{"compound": "V_O defect in the interface region of a-Al2O3 on a-InGaZn4O7", "system": "a-InGaZn4O7 side, 5.0 Å from interface 1, local coordination 1 Ga + 3 Zn", "method": "HSE", "remark": "one site in one model; a metastable level; includes a wider rearrangement of the stack; this method missed its lab check; includes rebonding", "vertical level above valence band of amorphous InGaZn4O7 (charge +1 to 0) [eV]": 2.44, "relaxation energy after the vertical transition (charge +1 to 0) [eV]": 1.24, "vertical level above valence band of amorphous InGaZn4O7 (charge 0 to +1) [eV]": 0.07, "relaxation energy after the vertical transition (charge 0 to +1) [eV]": 1.13, "mass-weighted displacement ΔQ between the charge states (+1/0) [amu^½ Å]": 9.1}